Simulation summary

r2SCAN meta-GGA run on O vacancy near the interface of SiO2 on the polar faces of GaN, 3.0 Å into the amorphous SiO2 from interface 1, the Ga face, (0001), of GaN against SiO2, total charge 0, reaction: among the atoms of Si-Si + a free H atom, a step that breaks Ga-O and forms Si-H (remark: one path at one site in one model; the start was held apart, and is no minimum; not checked against measurements) finished: energy of the initial state relative to the neutral site alone and a free H atom = -1.24 eV
r2SCAN meta-GGA run on O vacancy near the interface of SiO2 on the polar faces of Al0.25Ga0.75N, 5.9 Å into the amorphous SiO2 from interface 1, the metal face, (0001), of Al0.25Ga0.75N against SiO2, total charge 0, reaction: among the atoms of Si-Si + a free H atom, a step that forms Si-H (remark: one path at one site in one model; the start was held apart, and is no minimum; not checked against measurements) finished: energy of the initial state relative to the neutral site alone and a free H atom = -0.05 eV